Calculated properties

* 4H-SiC(0001) with a monolayer of H bonded atop the surface Si atoms, one per Si, reaction Si-H* + InMe3 → Si-InMe2* + CH4 (ligand exchange on a hydrogen-ended surface), 0.98 nm² cell: transition-state theory on HSE06-D3(BJ)//r2SCAN+rVV10 (remark: not checked against measurements; on the hexagonally stacked one of this polytype's two terraces) log10 of the rate of crossing the barrier in s⁻¹ (from the gas at 1 Torr, per free site, 100 °C) -16.1, log10 of the rate of crossing the barrier in s⁻¹ (from the gas at 1 Torr, per free site, 200 °C) -12.7, log10 of the rate of crossing the barrier in s⁻¹ (from the gas at 1 Torr, per free site, 300 °C) -10.5, log10 of the rate of crossing the barrier in s⁻¹ (from the gas at 1 Torr, per free site, 400 °C) -8.9, log10 of the rate constant of crossing the barrier in s⁻¹ (from the adsorbed state, 100 °C) -10.6, log10 of the rate constant of crossing the barrier in s⁻¹ (from the adsorbed state, 200 °C) -5.7